Calculated properties

Crystal & Symmetry & Case & Theory & Remark & Result \\
\hline
4H-silicon carbide & - & fluorine interstitial (F$_\text{i}$), lowest formation energy configuration for each q & HSE06 hybrid DFT & not checked against measurements & defect relaxation volume in charge state -1 at E$_{F}$ = E$_{VBM}$ 8.8 Å³; relaxation volume in charge state -1 with the Fermi level at the conduction band minimum 8.5 Å³; dE_f/dε_∥ ((001) biaxial strain, tension positive, charge state -1, E$_{F}$ = E$_{VBM}$) -192 meV/%; strain sensitivity of the charged-state formation energy at the VBM, q = -1, uniaxial tensile stress along [100], signed per unit tensile strain -76 meV/% \\
monoclinic HfO2 & P21/c & C on O's site next to N on O's site, in its lowest form at each charge & r2SCAN meta-GGA & not checked against measurements & defect relaxation volume in charge state +2 at E$_{F}$ = E$_{VBM}$ 1.6 Å³; relaxation volume in charge state +2 with the Fermi level at the conduction band minimum 3.4 Å³ \\
diamond cubic silicon & - & carbon-carbon pair (C$_\text{Si}$–C$_\text{i}$), lowest formation energy configuration for each q & r2SCAN meta-GGA & the spin is unsure & relaxation volume of the defect with charge 0 -6.8 Å³; lower bound over defect orientations of the formation energy change per unit tensile biaxial strain in the (001) plane, defect charge 0 -35 meV/%; maximum dE_f/dε over defect orientations for biaxial tensile strain in the (001) plane, charge state 0 225 meV/%; strain derivative of the defect formation energy for uniaxial stress along [110] (tensile strain positive), charge state 0, minimum over defect orientations -16 meV/%; strain derivative of the defect formation energy for uniaxial stress along [110] (tensile strain positive), charge state 0, maximum over defect orientations 106 meV/% \\
alpha-quartz silica & P3$_{2}$21 & phosphorus substituting for silicon (P$_\text{Si}$), lowest formation energy configuration for each q & DD-r2SCAN & not checked against measurements & defect relaxation volume in charge state +1 at E$_{F}$ = E$_{VBM}$ -12.1 Å³; relaxation volume in charge state +1 with the Fermi level at the conduction band minimum 8.5 Å³; dE_f/dε_∥ ((001) biaxial strain, tension positive, charge state +1, E$_{F}$ = E$_{VBM}$) 55 meV/%; strain derivative of the defect formation energy for uniaxial stress along [100] (tensile strain positive), charge state +1, E$_{F}$ at the VBM, minimum over defect orientations 11 meV/%; formation energy change per unit tensile strain under [100] uniaxial stress, highest value over orientations, q = +1, E$_{F}$ at the valence band maximum 30 meV/% \\